Simulation summary

crystal	space group	theory	elastic-constant Debye temperature TD [K]
Zn5S3SeTe	Imm2	GGA-PBEsol	294.9
chromium tantalate	#65	GGA-PBE	553.2
Si3C2Ge	Imm2	MACE-MPA-0 (machine-learned potential)	600.8
CsRbPdBr3Cl3	C2	PET-OMAD-S+D3(BJ) (machine-learned potential)	162.8
Hg8SSeTe6	Pmm2	Stillinger-Weber (force field)	143.5
Ir2PdNiGe4	#6	MACE-MPA-0 (machine-learned potential)	299.9
ordered In0.5GaAl0.5O3	#146	MACE-MPA-0 (machine-learned potential)	564.8
Na3LiCl4	Pm-3m	GGA-PBEsol	331.4
HfZrTi2N2	Cmmm	GGA-PBEsol	517.7
YSc2AlN4	#10	SevenNet-l3i5 (machine-learned potential)	682.6
ordered AlAs0.5P0.5	#115	GGA-PBE	448.0
ordered Cs0.5K0.5CdCl3	#225	MACE-MPA-0 (machine-learned potential)	199.7
ordered Si0.375Ge0.625	#215	GGA-PBEsol	420.3
Sn2CGe	#186	GGA-PBEsol	270.7
InGa2Al2P5	Imm2	SevenNet-0+D3(BJ) (machine-learned potential)	335.5
ordered Mg0.5Zn0.5Te0.25Se0.75	#160	GGA-PBEsol	233.9